Computed values

Calculations on the band of the antisymmetric C-H stretch of CH3 bonded to N (mixed with the symmetric C-H stretch of CH3 bonded to C; 7 modes per cell) at the reacting site after the step O-H* + Hf(NEtMe)4 → O-Hf(NEtMe)3* + HNEtMe on amorphous SiO₂ with 4.1 OH/nm² (1.5 nm² per periodic cell) with r2SCAN+rVV10 (remark: not checked against measurements; one small patch, and a learned potential made the glass; the product may have lower forms) yield an infrared intensity per cell for polarization perpendicular to the surface of 24 km/mol.
With DFT-PBEsol, we obtain for the band of the bend of SiH bonded to Ge and two Si (2 modes per cell) at the reacting site after the step GeH3* → GeH* + H2(g) (at two bonded surface atoms (Ge-GeH3 and Ge-H)) on Si(110) covered with hydrogen except at the reacting site (1.3 nm² per periodic cell) (remark: not checked against measurements; the product may have lower forms) an infrared intensity per cell for polarization perpendicular to the surface of 0.7 km/mol.